First-principles data

Formula; Theory; Remark; Density (d) [g/cc]; Young's modulus of elasticity [GPa]; Average cation coordination number; Mean nearest-neighbour bond distance [Å]; Formation energy relative to the pure elements [eV/atom]
a-Hf0.64Al0.18Zr0.12Si0.06O1.91; r2SCAN+rVV10; a learned potential made the glass; 7.737; 150; 6.02; 2.054; -3.59
a-Hf0.65Zr0.26La0.09OxNy (N/(N+O) = 0.15); r2SCAN+rVV10; a learned potential made the glass; 8.219; 142; 6.34; 2.169; -3.40